{"compound": "gaseous GaC12H27O3 in the saturated vapor over solid Ga2(OtBu)6", "system": "molecular crystal, space group P-1, 1 formula unit per primitive cell, hypothetical packing copied from the In analogue, an ordered model of a disordered crystal", "method": "r²SCAN+rVV10//rev-vdW-DF2", "remark": "the same calculation in rev-vdW-DF2 missed its lab check on differences between like compounds; melting and decomposition are ignored", "mole fraction at the temperature giving a vapor pressure of 1 Torr": 4e-05}
{"compound": "α-quartz SiO2", "space_group": "P3221", "system": "S on O's site next to a vacancy of O, net spin 1 μB at charge -1 and 0 μB at charge -2, in a metastable form at charge -1", "method": "r2SCAN meta-GGA", "remark": "the same atoms are lower as another defect; it has rearranged away from the named sites; such energies were too low in their lab check", "vertical absorption energy for exciting an electron from the defect at charge -2 to the conduction band [eV]": 3.35, "vertical luminescence energy for valence-band hole capture, initial defect charge -2 [eV]": 3.26}
{"compound": "clean Mo(110) surface", "system": "reaction [C6H17N2Si]* + Mo(CO)6 → [C6H17N2Si]Mo(CO)5* + CO at a full inhibitor layer of bis(dimethylamino)dimethylsilane (bound by SiMe2(NMe2)2 → SiC6H17N2* + ½ H2; 2.0 per nm²), 10 Pa gas pressure, 1.54 nm² cell", "method": "transition-state theory on rev-vdW-DF2//r²SCAN+rVV10", "remark": "not checked against measurements; an unconfirmed saddle; other bonds change too; with estimated vibrations", "log10[k(250 °C)/s⁻¹] for the adsorbed precursor state reacting": -9.0}
{"compound": "reaction C2* → 2 C* on Mo/N-terminated β-Mo2N(001)", "method": "harmonic transition-state theory on optB88-vdW//rev-vdW-DF2", "remark": "the same calculation in rev-vdW-DF2 missed its lab check on barriers; the saddle has no imaginary mode on a rigid slab; a lower path, on which other bonds change too, may exist", "log10 of the forward rate constant in s⁻¹ at 200 °C": -7.4, "log10 of the forward rate constant in s⁻¹ at 300 °C": -3.9, "log10 of the forward rate constant in s⁻¹ at 400 °C": -1.4, "lg(k_rev/s⁻¹) at 300 °C, site-normalised, unit coverages": -16.5}
{"compound": "bare rutile TiO2(110)", "system": "ordered monolayer of the thiol C12H26S (R-SH → RS* + H*, R = dodecyl, H* on a surface anion)", "method": "optB88-vdW on rev-vdW-DF2 geometries", "remark": "not checked against measurements; sensitive to the slab's thickness; a small difference, which magnifies errors; at one density or more, protons moved, so the layer isn't quite the equation's product", "differential reaction energy per molecule from 2.61 to 3.49 molecules/nm² (negative = favorable) [eV]": -2.4}
{"compound": "InGaZnO4 (amorphous, 6.9 surface OH per nm²)", "system": "O atom (bonded to C; accepting an H bond from O) of intact adsorbed CO2, surface concentration Γ = 0.86 nm⁻²", "method": "HSE06 ΔSCF on r²SCAN+rVV10 geometries", "remark": "its lab check passed, but had no case like this; one small patch, and a learned potential made the glass; the surface is metastable, as it has a lower form; at best metastable, as a reacted form is lower; a bond of the surface opens", "O 1s XPS peak position on a binding-energy scale zeroed at the adsorbate-free surface's vacuum level and calibrated with one measured line [eV]": 536.17, "O 1s relative binding energy (substrate line set to zero) [eV]": 1.63}
{"compound": "GaAs(100)-(2×2), ending in As dimers with one H each", "system": "surface Ga atom (bonded to 4 As; 1.6 Å below the surface's top heavy atom; one of 8 alike)", "method": "HSE06 ΔSCF on r²SCAN+rVV10 geometries", "remark": "its lab check passed, but had no case like this", "Ga 2p3/2 relative binding energy (substrate line set to zero) [eV]": 0.09}
{"compound": "ferroelectric orthorhombic hafnium oxide", "system": "Mo_Hf defect", "method": "r²SCAN with HSE06 band edges", "remark": "such peaks were too low in GaN", "Eem (radiative e⁻ capture, initial charge +1) [eV]": 2.54}
{"compound": "Si–O bond cleavage in SiH(OSiH3)2–OSiH3 (HSQ cluster model) by H2O in aqueous solution", "system": "associative mechanism, in pure water, 3 extra water molecules treated explicitly", "method": "ωB97M-V/SMD//B3LYP-D4", "remark": "this method missed its lab check", "gas-phase electronic energy term in the Gibbs free energy barrier ΔG‡ at 25 °C [kJ/mol]": 24.1, "continuum solvation contribution to the Gibbs energy of activation at 25 °C [kJ/mol]": -4.7, "zero-point energy contribution to the Gibbs free energy of activation at 25 °C [kJ/mol]": 12.5, "thermal enthalpy term ΔH‡_therm of the Gibbs energy of activation at 25 °C [kJ/mol]": -5.8, "activation entropy term −TΔS‡ at 25 °C [kJ/mol]": 59.9}
{"compound": "clean Si(100)-p(2×2) surface with asymmetric dimers", "system": "Si atom (bonded to H and 3 C) of intact adsorbed SiHMe3, surface concentration Γ = 0.85 nm⁻²", "method": "HSE06 ΔSCF on r²SCAN+rVV10 geometries", "remark": "not checked against measurements; less sure, as electrons probably drifted into a level that the hole pulls down", "core-level Si 2p3/2 binding-energy shift (relative to Si bonded to H and 3 C in gaseous SiHMe3) [eV]": 0.09}
{"compound": "Cu", "space_group": "Fm-3m", "system": "cleavage through a sheet of Mo on Cu sites in the (111) plane, 4.52 Mo per nm² or 1 per 4 primitive cells of the plane, neutral cell, cut between atomic planes 2.06 Å apart, with Mo on the relaxed surface after cleaving", "method": "r2SCAN meta-GGA", "Bader charge on Mo [e]": 0.47, "d_min(Mo-Cu) [Å]": 2.541, "height h_Mo above the highest host surface atom [Å]": 0.27, "magnetic moment on the Mo atom [Bohr magnetons]": 1.92}
{"compound": "wurtzite Al0.75Sc0.25N with Zn on 4.17% of the cation sites and O on 4.17% of the anion sites", "system": "stress-free, one quasi-random Al34Sc12Zn2N46O2 cell, lowest unconstrained path found for polarization reversal in 48 formula units", "method": "HSE06 on r²SCAN+rVV10 geometries", "theoretical energy band gap (at the transition state) [eV]": 3.93}
{"compound": "TeCl3⁺ + Cl + 2e⁻ channel in electron ionization of gaseous TeCl4", "method": "ωB97M-V//ωB97X-D3(BJ)", "remark": "not checked against measurements", "thermodynamic threshold (T = 0 K) [eV]": 10.24}
{"compound": "monoclinic ZrO2(001) with a bridging hydroxyl coverage of 7.5 OH/nm²", "system": "reaction O-H* + O-HfCl3* → (O)2HfCl2* + HCl (later ligand exchange; following O-H* + HfCl4 → O-HfCl3* + HCl; the grafted Hf is bonded to two O and one OH of the surface), slab model with a 1.07 nm² lateral cell", "method": "ωB97M-V//r²SCAN+rVV10", "remark": "not checked against measurements", "net reaction energy to the desorbed, separated products [eV]": 2.47, "E_rxn to the isolated products, best site sampled [eV]": 1.67, "energy change of reaction up to the adsorbed products [eV]": 1.97, "energy required to desorb the gaseous product [eV]": 0.50}
{"compound": "bare Rh(111)", "system": "C atom (bonded to H, 2 C and Ru, and to Rh of the surface) of intact adsorbed Ru(EtCp)2, coverage 1.01 per nm²", "method": "PBEsol ΔSCF on r²SCAN+rVV10 geometries", "remark": "its lab check passed, but had no case like this; partly dissociated, with a bond stretched by over 18%", "C 1s core-level binding energy (CLBE, Fermi-level reference, aligned to one measured peak) [eV]": 284.53}
{"compound": "CH3CHCHC(CH3)O adsorbed on Al-terminated RuAl(100)", "method": "rev-vdW-DF2", "remark": "this method missed its lab check", "Ead (negative = bound) [eV]": -2.71, "E_form (ref. CH4(g), H2O(g), H2(g)) [eV]": 2.69}
{"compound": "V_O–S complex near the a-Al2O3/a-InGa3Zn2O8 interface", "system": "0.7 Å into the a-Al2O3 from interface 1", "method": "HSE06 hybrid DFT", "remark": "one site in one model; a metastable level; includes a wider rearrangement of the stack; this method missed its lab check", "thermodynamic transition level ε(+1/0) relative to the valence band maximum of amorphous InGa3Zn2O8 [eV]": 1.20}
{"compound": "Sc-doped wurtzite GaN with Sc on 8.33% of cation sites", "system": "ε = 0% (biaxial), (0001) film, Ga44Sc4N48 SQS supercell, collective wurtzite-to-wurtzite inversion via the layered-hexagonal geometry", "method": "DFT-LDA", "remark": "the same calculation in r2SCAN+rVV10 missed its lab check; real films switch at far lower fields", "Ec (intrinsic, max. path slope, forward) [MV/cm]": 41.1, "intrinsic coercive field for backward switching, from the steepest slope of the energy path [MV/cm]": 41.2}
{"compound": "Ir", "space_group": "Fm-3m", "system": "V on Ir's site at the 1/2⟨110⟩ edge dislocation, Burgers vector 1/2⟨110⟩, line along ⟨112⟩, glide plane (111), one defect per 9.4 Å of line", "method": "DFT (PBEsol)", "dNN(V) in the bulk [Å]": 2.68, "q_Löwdin(V), bulk [e]": 0.29}
{"compound": "clean Ru(0001) surface", "system": "reaction [C6H5N]H* + Ru(dmpd)2 → [C6H5N]Ru(dmpd)* + Hdmpd (Ru(dmpd)2 = bis(2,4-dimethylpentadienyl)ruthenium) at a full inhibitor layer of aniline (bound by aniline → C6H6N* + ½ H2; 1.9 per nm²), 1.57 nm² of surface per supercell", "method": "r²SCAN+rVV10", "remark": "not checked against measurements", "adsorbed-product state energy with respect to the isolated reactants [eV]": 0.49}
{"compound": "gaseous HfCl2(NH2)⁻", "system": "singlet, anion of: amidodichlorohafnium", "method": "ωB97X-D3(BJ)", "zero-point energy EZP [eV]": 0.680, "lowest harmonic frequency [cm⁻¹]": 57, "largest harmonic wavenumber [cm⁻¹]": 3634}
{"compound": "aqueous [Cd(C3H3N2)(H2O)5]⁺", "system": "octahedral, singlet, ligand bound by 1 ring N; ligand, in any protonation state: pyrazole", "method": "B3LYP-D4/C-PCM with 12 explicit outer waters", "dav(Cd–N_ring) [Å]": 2.231, "mean bond length ⟨Cd–Ow⟩ [Å]": 2.397, "nHB donated to outer-shell waters": 9, "count of accepted hydrogen bonds from outer-sphere water": 4}
{"compound": "tungsten disilicide", "space_group": "I4/mmm", "system": "freestanding 0.68 nm (110) film, 3-atomic-layer slab, ordered N adsorption on the top side at a coverage of 5.6 × 10¹⁴ atoms/cm²", "method": "PBEsol on rescaled r²SCAN geometries", "density of states at the Fermi energy per conductor atom [states/(eV atom)]": 0.717}
{"compound": "clean W(110) surface", "system": "reaction Zr(NMe2)4 → C8H23N4Zr* + H* (by C-H scission; Zr(NMe2)4 = tetrakis(dimethylamido)zirconium) at a full inhibitor layer of butanethiol (bound by BuSH → C4H9* + S* + ½ H2; 2.7 per nm²), less one molecule per cell,, 1.48 nm² of surface per supercell", "method": "rev-vdW-DF2//r²SCAN+rVV10", "remark": "not checked against measurements; other bonds change too; the top may be a constrained point on the way into the layer", "ΔE‡ relative to the separated reactants [eV]": -0.73, "change in transition-state energy on inhibition, inhibited minus uninhibited, most favourable site on each surface [eV]": 2.47}
{"compound": "aqueous Si–Ge oxidation reaction between H2O2 and the Si(SiH3)2(OH)–GeH3 molecular cluster model of SiGe", "system": "extra explicit H2O: 3, etchant: 1 mol/L, reaction type: multistep oxidation", "method": "LC-ωPBE-D3(BJ)/SMD//B3LYP-D4", "remark": "this method missed its lab check; the change with temperature is unreliable; ωB97M-V's barriers for Ge and SiGe are far above those from measured etch rates", "log10(k_Eyring/s⁻¹) per bond at 80 °C with 1 mol/L etchant": -5.0}
{"compound": "the (10-11)[1-210] symmetric tilt grain boundary in hcp Hf", "method": "r2SCAN meta-GGA", "remark": "not checked against measurements", "ideal fracture energy referenced to plain, relaxed crystal surfaces [J m⁻²]": 3.72, "bulk W_sep on the GB planes [J m⁻²]": 3.90}
{"compound": "transition state of the gas-phase reaction Si(CH3)3(NHSi(CH3)3) + Si(NH2)4 → Si(CH3)3(NHSi(NH2)3) + Si(CH3)3(NH2)", "system": "singlet path; second reactant: a molecular model of an amino group; surface modeled: silicon nitride", "method": "ωB97X-D3(BJ)", "breaking silicon–nitrogen bond distance [Å]": 1.87, "Si-N Mayer bond order (breaking bond)": 0.79, "breaking hydrogen–nitrogen bond distance [Å]": 1.56, "H-N Mayer bond order (breaking bond)": 0.20, "length of the forming Si–N bond [Å]": 2.30, "Mayer bond order of the developing silicon–nitrogen bond": 0.45}
{"compound": "amorphous In-Ga-Zn oxide (In:Ga:Zn = 2:1:1)", "system": "O atom (bonded to 1 In and 2 Ga; 3.75 Å from the defect) at an O vacancy holding two H (charge +2; as one H on metal and a hydroxyl; the missing O was bonded to 3 In; nearest metals In at 1.9 Å, In at 2.1 Å, In at 2.3 Å, In at 3.1 Å and Ga at 3.3 Å)", "method": "HSE06 on r²SCAN geometries", "remark": "such values missed their lab check; a learned potential made the glass", "¹⁷O C_Q [MHz]": 5.87}
{"compound": "YAl3N4", "space_group": "Cm", "system": "C on Al's site, an ordered alloy, on the 2a site with 4 N neighbours at a mean 1.96 Å", "method": "HSE06 hybrid DFT", "remark": "the host's gap may be too narrow; this method missed its lab check", "(+/-) CTL above the VBM [eV]": 2.61, "(+/-) CTL below the CBM [eV]": 1.13}
{"compound": "gas-phase reaction Cu(hfac)(vtms) → Cu(hfac) + SiMe3(vinyl)", "system": "hfac: hexafluoroacetylacetonato, vtms: vinyltrimethylsilane", "method": "PBE0-D3(BJ)", "shortest Cu-C distance to the leaving group in the reactant geometry [Å]": 1.976, "longest copper-carbon distance to the departing ligand in the reactant [Å]": 1.983, "overall Wiberg-Mayer bond order between the leaving ligand and the rest of the complex": 0.77, "net Bader charge on the leaving group in the reactant [e]": -0.01, "electronic dissociation energy to frozen fragments [kJ/mol]": 220}
{"compound": "Al segregant at the Ti-terminated Mo(110)/TiN(111) coincidence interface", "system": "0.98 nm² of interface per solute atom, surface cell ratio 14:13, relative rotation 0.8°, residual TiN strain 0.2% / -2.7%", "method": "r2SCAN meta-GGA", "remark": "this method missed its lab check; an idealized interface, with no sites tried inside the TiN", "Rice-Wang ΔW_sep per solute, solute retained on the cleaved Mo surface (< 0 embrittling) [eV]": -0.64, "ΔW_sep per unit area, solute staying with the Mo slab on separation [J m⁻²]": -0.10}
{"compound": "HZO", "space_group": "Pc", "system": "C_O defect, ordered alloy, ground-state structure in each charge state", "method": "DD-r²SCAN", "remark": "not checked against measurements", "(2+/2-) CTL above the VBM [eV]": 3.38, "pressure coefficient of the energy separation from the VBM up to the (+2/-2) level [meV/GPa]": 6, "pressure coefficient of EC − ε(+2/-2) [meV/GPa]": 8}